formula & system & method & result \\
\hline
the first transition state in the aqueous cleavage of the Ge-H bond of GeH(GeH3)(OH)-H (a cluster model of germanium) by F⁻ & 3 further explicit waters, etchant at 1 mol/L, associative path; at this point: Ge-F forms & ωB97M-V/SMD//B3LYP-D4 & bond order (Wiberg) of the Ge–H linkage to the departing fragment 0.87; IAO charge on the central Ge atom 0.72 e; IAO charge on the leaving H -0.18 e; Wiberg index of the developing Ge···F bond 0.12 \\
the transition state in the aqueous cleavage of the Ge-H bond of Ge(SiH3)(OH)2-H (a cluster model of SiGe) by HF & 3 further explicit waters, etchant at 1 mol/L, direct path with no adduct; at this point: Ge-F forms, Ge-H breaks and H transfer & ωB97M-V/SMD//B3LYP-D4 & bond order (Wiberg) of the Ge–H linkage to the departing fragment 0.34; IAO charge on the central Ge atom 1.26 e; IAO charge on the leaving H -0.23 e; Wiberg index of the developing Ge···F bond 0.48 \\
the transition state in the aqueous cleavage of the Ge-H bond of Ge(SiH3)3-H (a cluster model of SiGe) by OH⁻ & 3 further explicit waters, etchant at 1 mol/L, direct path with no adduct; at this point: 2 Ge-O bonds form, Ge-H breaks and H transfer & ωB97M-V/SMD//B3LYP-D4 & bond order (Wiberg) of the Ge–H linkage to the departing fragment 0.16; IAO charge on the central Ge atom 0.27 e; IAO charge on the leaving H -0.32 e \\
first transition state in the aqueous oxidation of the Ge-H bond of GeF3-H by H2O2 & 3 further explicit waters, etchant at 1 mol/L, multistep oxidation; at this point: 2 Ge-O bonds form & ωB97M-V/SMD//B3LYP-D4 & bond order (Wiberg) of the Ge–H linkage to the departing fragment 0.89; IAO charge on the central Ge atom 1.67 e; IAO charge on the leaving H -0.07 e; Wiberg index of the developing Ge···O bond 0.15 \\